anatase titania in I41/amd, Ti-site Mn, charge -1, spin 2, about D2d symmetry, nucleus: Ti with 6 O at 1.92 to 2.02 Å, 3.02 Å from the atom with the most spin, mean of 4 alike; HSE06 (remark: hardly checked against measurements for such a metal); principal ⁴⁷Ti hyperfine value (smallest in size): -0.48 MHz; principal ⁴⁷Ti hyperfine value (middle in size): -0.58 MHz; principal ⁴⁷Ti hyperfine value (largest in size): -1.13 MHz; core-polarization part of the isotropic ⁴⁷Ti hyperfine coupling: 0.13 MHz
non-crystalline Ga-Zn oxide of metal composition Ga:Zn = 2:1, Ga atom (bonded to 4 O; 3.23 Å from the defect) at an O vacancy with one H 3.6 Å away (charge -1; as H on metal; the missing O was bonded to 2 Ga and 1 Zn; the metals nearest to the vacant site are Ga at 1.5 Å, Ga at 1.6 Å, Zn at 2.1 Å, Ga at 3.2 Å and Ga at 3.2 Å); r²SCAN (remark: such values missed their lab check; a learned potential made the glass; metals trap two of the electrons; includes a lasting rearrangement of the glass); quadrupole coupling C_Q of ⁷¹Ga: 16.8 MHz; field-gradient asymmetry η: 0.39
reaction Ru(MeCp)2* → Ru(cyclo[C(CH2)CHCHCHCH])(MeCp)* + H* on Ru(0001) precovered with 1.3 (MeCp) per nm², 1.59 nm² cell; RPBE//rev-vdW-DF2 (remark: the reactant is unbound in this method, so this means little); activation barrier from the adsorbed reactant: 0.77 eV
gaseous TeMe(NiPr2), name: (diisopropylamido)(methyl)tellurium; binary-encounter-Bethe (BEB) theory on Hartree-Fock orbitals with an ωB97M-V threshold (remark: not checked against measurements); total electron-impact ionization cross section at 8 eV: 0.168 Å²; total electron-impact ionization cross section at 10 eV: 1.11 Å²; total electron-impact ionization cross section at 12 eV: 2.17 Å²; total electron-impact ionization cross section at 15 eV: 4.55 Å²; total electron-impact ionization cross section at 20 eV: 10.2 Å²; total electron-impact ionization cross section at 30 eV: 18.4 Å²
vapor-phase abstraction reaction of Nb(CH3O)5 with oxygen atoms producing Nb(CH3O)4(HCHO) and OH; ωB97M-V//ωB97X-D3(BJ); Eckart tunneling factor at the highest transition state (100 °C): 1; Eckart tunneling factor at the highest transition state (200 °C): 1; Eckart tunneling factor at the highest transition state (300 °C): 1; Eckart tunneling factor at the highest transition state (400 °C): 1
Si0.5Ge0.5(100)-(2×1), with one H on each dimer atom, Cl atom (bonded to Ta; Cl-Ta 2.34 Å; one of 4 alike) of intact adsorbed TaCl5, coverage 0.82 per nm²; r2SCAN ΔSCF on r2SCAN+rVV10 geometries (remark: not checked against measurements; one random arrangement of the alloy); core-level Cl 2p3/2 binding-energy shift (relative to Cl bonded to Ta in gaseous TaCl5, a mean over 5 such atoms): -2.33 eV; initial-state part of the Cl 2p3/2 shift (relative to Cl bonded to Ta in gaseous TaCl5, a mean over 5 such atoms): -0.83 eV; final-state (screening) part of the Cl 2p3/2 shift (relative to Cl bonded to Ta in gaseous TaCl5, a mean over 5 such atoms): -1.50 eV
SiO2(101) (α-cristobalite, 4.9 single silanols/nm²), band of the Si-O stretch of OH bonded to Si (mixed with the bend of OH bonded to Si; motion of the slab's own bonds; the lower in wavenumber of 2 such; 2 modes per cell) at the reacting site before the step O-MoOCl3* + NH3 → O-MoOCl2(NH2)* + HCl (earlier: MoOCl4 binds at O-H and loses Cl as HCl), 1.6 nm² cell; rev-vdW-DF2 (remark: such values missed their lab check in r2SCAN+rVV10; less sure, as it couples to atoms that were held); harmonic wavenumber (intensity-weighted mean): 863 cm-1
AlN (10-10) facet with one Al–NH2 bond per top Al and one N–H bond per top N, reaction N-H* + SiH2(NEt2)2 → N-SiH2(NEt2)* + HNEt2 (first ligand exchange), 0.93 nm² cell; r2SCAN+rVV10; length of the new Si-N bond in the product: 1.71 Å
ordered In0.125Al0.875N in Cm, Al-site Li, an ordered alloy, on the 2a site with 4 N neighbours at a mean 1.91 Å; HSE06; distance from the Li atom to its nearest neighbour, N (charge 0): 1.89 Å; displacement of the Li atom from the lattice site (charge 0): 0.24 Å; distance from the Li atom to its nearest neighbour, N (charge -1): 2.00 Å; displacement of the Li atom from the lattice site (charge -1): 0.20 Å; distance from the Li atom to its nearest neighbour, N (charge -2): 2.03 Å; displacement of the Li atom from the lattice site (charge -2): 0.01 Å
C interstitial near the Al2O3/4H-SiC(0001) interface, 5.4 Å into the 4H-SiC from interface 2, the C face, (000-1), of 4H-SiC against Al2O3, bonded to 1 C + 2 Si at charge +2, bonded to 4 Si at charge -2; r²SCAN (remark: one site in one model; the defect moves or rebonds away from this site; its depth differs with its charge; the same calculation in HSE06 missed its lab check); transition level above valence band of 4H-SiC (-1/-2): 2.29 eV
α-aluminium oxide in R-3c, complex of Al-site Zn and an O monovacancy, charge +2, spin 1/2, about C1 symmetry, nucleus: O with 3 Al at 1.85 to 1.99 Å and 1 Zn at 1.90 Å, 3.87 Å from the atom with the most spin, mean of 2 alike; DD-PBE0 on HSE06 geometries; isotropic ¹⁷O hyperfine coupling a: -28.2 MHz; axial ¹⁷O hyperfine coupling b (A∥ = a + 2b): -33.4 MHz; quadrupole coupling eQVzz/h of ¹⁷O: -5.68 MHz; net spin on the atom (in its Voronoi cell): 0.194 electrons
amorphous In-Ga-Zn oxide (In:Ga:Zn = 10:1:1), In atom (bonded to 5 O; 3.21 Å from the defect) at an O vacancy holding one H (charge +1; as H on metal; the missing O was bonded to 2 In and 1 Ga; nearest metals In at 1.8 Å, In at 2.2 Å, Ga at 2.8 Å, In at 3.2 Å and In at 3.6 Å); r²SCAN (remark: not checked against measurements; a learned potential made the glass; without the cell's charged background, about 0.2 eV higher per unit of positive charge; with the core hole its sign may differ); initial-state In 1s binding-energy shift (relative to its element's mean in the defect-free film): 0.10 eV; initial-state In 1s binding-energy shift (relative to the same atom without the defect): 0.05 eV
3C-silicon carbide, complex of Si-site Al and Si-site B, in its lowest form at each charge; HSE06 (remark: not checked against measurements); transition level above valence band (0/-1): 0.50 eV; pressure coefficient of the transition level's height above the valence band (0/-1): -8 meV/GPa; pressure coefficient of the transition level's depth below the conduction band (0/-1): 6 meV/GPa
all-amorphous HfO2-on-Al2O3 stack, O atom (bonded to 1 H at 0.96 Å and 2 Al at 1.89 to 1.99 Å; bonded to the added H; 2.6 Å into the amorphous Al2O3 from the interface) at interstitial H (charge +1; 1.9 Å into the amorphous Al2O3 from the interface) in a stack; HSE06 ΔSCF (remark: atoms' shifts narrowly missed their lab check; one small model of the interface); core-level O 1s binding-energy shift (relative to the mean line inside the amorphous Al2O3 without the defect): 2.52 eV
non-crystalline TiSi2O6, one Ne atom, at one cell's lowest site, centred 3.02 Å from the nearest atom of the undisturbed glass, closest contact Ne to O 3.02 Å; rev-vdW-DF2 on r2SCAN+rVV10 geometries (remark: not checked against measurements; a learned potential made the glass); solution energy (from the free gas, negative if bound): -0.10 eV
gallium(III) nitride, complex of Ga-site B and Ga-site Li, net spin 0 μB at charge 0 and 1 μB at charge -1; HISS (remark: the same atoms are lower as another defect; a lower electronic state was found; such values missed their lab check); relaxation energy (charge 0, from the geometry of charge -1): 1.88 eV
rhombohedral BaTiO3 in R3m, W on Ti's site, with the pure elements as reservoirs; r2SCAN with HSE06 band edges (remark: not checked against measurements); formation energy with Fermi level in mid gap: 1.21 eV; most stable charge with Fermi level in mid gap: 2 e
titanium disilicide in Fddd, interstitial I diffusion, at rest I takes a site of Si and pushes that atom out; PBEsol on rescaled r2SCAN geometries (remark: not checked against measurements; the small cell strains the interstitial, raising its energy; the small cell strains the saddle, raising its energy; one hop wasn't confirmed by a DFT saddle, so a barrier may be higher); migration barrier for diffusion in three dimensions (without zero-point energy): 3.18 eV; migration barrier for diffusion in three dimensions (with zero-point energy from r2SCAN): 3.17 eV
gaseous Ru(PhEt)(chd), name: (1,3-cyclohexadiene)(ethylbenzene)ruthenium; binary-encounter-Bethe (BEB) theory on G0W0 levels//ωB97X-D3(BJ) (remark: not checked against measurements); total electron-impact ionization cross section at 50 eV: 43.5 Å²; total electron-impact ionization cross section at 70 eV: 45.2 Å²; total electron-impact ionization cross section at 100 eV: 43.5 Å²; total electron-impact ionization cross section at 200 eV: 34.1 Å²; total electron-impact ionization cross section at 500 eV: 19.8 Å²; total electron-impact ionization cross section at 1000 eV: 12.0 Å²
adsorbate-free c(4×4)β AlAs(001), neutral Zn atom on Al's site, 1.28 nm² cell; r2SCAN+rVV10 (remark: a carrier lies partly on the slab's underside); mean length of the Zn atom's bonds to the host (in the third atomic layer): 2.46 Å; mean length of the Zn atom's bonds to the host (in the fifth atomic layer): 2.45 Å; mean length of the Zn atom's bonds to the host (in the seventh atomic layer): 2.45 Å; mean length of the Zn atom's bonds to the host (in the ninth atomic layer): 2.45 Å
amorphous InGaZnO4 (a-InGaZnO4), O atom (neighbours Ga at 1.92 Å (which has 5 O), In at 2.18 Å (4 O), In at 2.35 Å (6 O), In at 2.36 Å (6 O); 4.12 Å from the defect) at an O vacancy with one H 2.5 Å away (charge 0; as H on metal; the missing O was bonded to 2 In and 2 Zn; the metals nearest to the vacant site are In at 2.3 Å, Zn at 2.4 Å, Zn at 2.4 Å, In at 2.8 Å and Zn at 2.9 Å); r²SCAN (remark: not checked against measurements; a learned potential made the glass; it may ionize in a larger cell; this form is never the stable one in HSE06); isotropic ¹⁷O hyperfine coupling: -121 MHz; principal ¹⁷O hyperfine value (smallest in size): -112 MHz; principal ¹⁷O hyperfine value (middle in size): -112 MHz; principal ¹⁷O hyperfine value (largest in size): -138 MHz
rutile stannic oxide, Sn-site Mn, charge -1, spin 2, about C2h symmetry, nucleus: Sn with 6 O at 2.06 to 2.10 Å, 3.66 Å from the atom with the most spin, mean of 2 alike; HSE06 (remark: the isotropic part lacks core polarization); principal ¹¹⁹Sn hyperfine value (smallest in size): -18.3 MHz; principal ¹¹⁹Sn hyperfine value (middle in size): -18.6 MHz; principal ¹¹⁹Sn hyperfine value (largest in size): -20.8 MHz
amorphous InGaZnO_x (In/Ga/Zn molar ratio 5/1/6), In atom (bonded to 5 O and 1 H; to 5 O without the defect; 2.19 Å from the defect) at an O vacancy holding one H (charge -1; as H on metal; the missing O was bonded to 3 In and 1 Ga; nearest metals In at 2.2 Å, In at 2.6 Å, Ga at 2.7 Å, In at 2.8 Å and In at 3.3 Å); r²SCAN (remark: such values missed their lab check, which had only other elements; a learned potential made the glass; it may ionize in a larger cell; metals trap two of the electrons, and in HSE06 such forms are almost never as stable as charge +1); quadrupole coupling C_Q of ¹¹⁵In: 214 MHz; field-gradient asymmetry η: 0.70
F diffusion toward the bulk at the Mo(111) surface, the most weakly bound atom of an adsorbed layer of 5.8 F atoms/nm² (3 per cell), with the others left on the surface, from its most stable site on the surface to that up to 2.15 Å deep; BEEF-vdW + harmonic transition-state theory on rescaled rev-vdW-DF2 geometries and vibrations (remark: not checked against measurements; metastable, as a structure with another adatom moved lies lower; a lower route may have been missed); log10 of the rate constant in s⁻¹ (200 °C): -48.5; log10 of the rate constant in s⁻¹ (300 °C): -37.8; log10 of the rate constant in s⁻¹ (400 °C): -30.4